First-principles data

Compound	Space group	Method	Result
tetragonal AlMg₂Si₂	P4/mbm, no. 127	r²SCAN	mean net atomic charge of Mg from Bader analysis 1.59 e; mean net atomic charge of Al from Bader analysis 1.23 e; mean net atomic charge of Si from Bader analysis -2.21 e
rhombohedral Mn₂Hf	R3̄m, no. 166	r²SCAN	magnetic polarization J 0.53 T; electron spin polarisation at ε_F 34 %
MnNi5As	P4/mmm	r²SCAN	imaginary part of the dielectric constant due to interband transitions at 0.5 eV 50; imaginary part of the dielectric constant due to interband transitions at 0.75 eV 37; imaginary part of the dielectric constant due to interband transitions at 1 eV 41; imaginary part of the dielectric constant due to interband transitions at 1.25 eV 37; imaginary part of the dielectric constant due to interband transitions at 1.5 eV 37; imaginary part of the dielectric constant due to interband transitions at 2 eV 25
tetragonal AuPd₉Mg₂	P4/mmm, no. 123	r²SCAN	reflectance at 450 nm 60 %; reflectance at 550 nm 62 %; reflectance at 633 nm 64 %; reflectance at 650 nm 66 %